compound; symmetry; system; theory; remark; result
zinc-blende GaAs; F-43m; B on Ga's site next to Te on As's site, charge +1, atom: Te with 1 B at 2.39 Å and 3 Ga at 2.72 Å, part of the defect; r2SCAN ΔSCF; "such values missed their lab check, which had only other elements; one k-point can split like atoms by about 0.3 eV"; "Te 3d core-level shift with respect to Te_As in the +1 charge state 0.17 eV; Te 3d BE shift due to initial-state effects, relative to the Te-on-As defect at q = +1 0.23 eV; core-hole screening contribution to the Te 3d binding-energy shift with respect to substitutional Te_As with charge +1 -0.06 eV"
zincblende CdTe; -; P_{Te}-Ag_{Cd} pair, charge +2, atom: Te with 1 P at 2.58 Å and 3 Cd at 2.86 to 2.96 Å, 2.6 Å from the defect; PBEsol ΔSCF on r2SCAN geometries; such values missed their lab check, which had only other elements; Te 3d BE shift vs. pristine crystal 0.91 eV